Simulation summary

When tetrakis(tert-butoxo)hafnium adsorbed on a full inhibitor layer of (dimethylamino)trimethylsilane (bound by SiMe3(NMe2) + H* → SiC3H9* + C2H7N; 2.8 per nm²) on amorphous SiO2 with 4.1 OH per 100 Å² of surface (10 Pa gas pressure, 1.45 nm² cell) is calculated with transition-state theory on ωB97M-V//r²SCAN+rVV10 (remark: not checked against measurements; one patch of a glass that a learned potential made; the slab has a lower form; with estimated vibrations), the log10 θ_mol,eq (fractional, non-reactive) at 250 °C is -8.9.